At the r2SCAN with half a core hole level, an O atom (neighbours Ga at 1.87 Å (which has 4 O), Ga at 1.91 Å (4 O), Zn at 2.00 Å (4 O), Zn at 2.38 Å (5 O)) in amorphous Ga-Zn-O with Ga:Zn = 1:2 (defect-free, quenched sample 2, 1 eV broadening, energy scale calibrated to ZnO's measured peak) (remark: such values missed their lab check; a learned potential made the glass) shows an onset of the O K-edge absorption (where the cross-section reaches 0.25 Mb) of 532.75 eV, a centroid of the O K-edge absorption (over 528 to 548 eV) of 538.97 eV, a peak energy of the O K-edge absorption (1st of 3 peaks) of 535.0 eV, a peak energy of the O K-edge absorption (2nd of 3 peaks) of 536.9 eV and a peak energy of the O K-edge absorption (3rd of 3 peaks) of 539.6 eV. According to LAK with a full core hole on r2SCAN geometries, an O atom (neighbours Zn at 1.96 Å (which has 4 O), Zn at 1.98 Å (4 O), Zn at 2.03 Å (4 O), In at 2.20 Å (5 O); 2.44 Å from the defect) at an O vacancy (charge 0; the missing O was bonded to 2 In and 2 Zn; nearest metals In at 1.6 Å, In at 1.9 Å, Zn at 2.3 Å, Zn at 2.7 Å and Zn at 2.9 Å) in amorphous In-Ga-Zn oxide (In:Ga:Zn = 5:1:6) (1 eV broadening, energy scale calibrated to ZnO's measured peak) (remark: such values missed their lab check; a learned potential made the glass) has an onset of the O K-edge absorption (where the cross-section reaches 0.25 Mb) of 532.04 eV, a centroid of the O K-edge absorption (over 528 to 548 eV) of 538.22 eV and a peak energy of the O K-edge absorption (the only peak) of 534.3 eV. At the LAK with a full core hole on r2SCAN geometries level, an O atom (neighbours Zn at 1.96 Å (which has 5 O), Zn at 2.01 Å (4 O), Zn at 2.09 Å (4 O), In at 2.13 Å (5 O)) in amorphous InGaZnO4 (cooled at 3 K/ps) (defect-free, quenched sample 7, 1 eV broadening, energy scale calibrated to ZnO's measured peak) (remark: such values missed their lab check; a learned potential made the glass) shows an onset of the O K-edge absorption (where the cross-section reaches 0.25 Mb) of 532.05 eV, a centroid of the O K-edge absorption (over 528 to 548 eV) of 538.31 eV, a peak energy of the O K-edge absorption (1st of 4 peaks) of 534.3 eV, a peak energy of the O K-edge absorption (2nd of 4 peaks) of 537.6 eV, a peak energy of the O K-edge absorption (3rd of 4 peaks) of 540.3 eV and a peak energy of the O K-edge absorption (4th of 4 peaks) of 545.6 eV. At the LAK with a full core hole on r2SCAN geometries level, an O atom (neighbours Ga at 1.82 Å (which has 4 O), Ga at 1.88 Å (4 O), Ga at 2.04 Å (4 O); 2.3 Å from the defect) at an O vacancy (charge 0; the missing O was bonded to 3 Ga; nearest metals Ga at 1.5 Å, Ga at 1.6 Å, Ga at 2.2 Å, Ga at 3.5 Å and Ga at 3.9 Å) in amorphous In-Ga-O with In:Ga = 1:5 (1 eV broadening, energy scale calibrated to ZnO's measured peak) (remark: such values missed their lab check; a learned potential made the glass) shows an onset of the O K-edge absorption (where the cross-section reaches 0.25 Mb) of 532.44 eV, a centroid of the O K-edge absorption (over 528 to 548 eV) of 538.62 eV, a peak energy of the O K-edge absorption (1st of 4 peaks) of 534.4 eV, a peak energy of the O K-edge absorption (2nd of 4 peaks) of 536.1 eV, a peak energy of the O K-edge absorption (3rd of 4 peaks) of 539.5 eV and a peak energy of the O K-edge absorption (4th of 4 peaks) of 545.2 eV.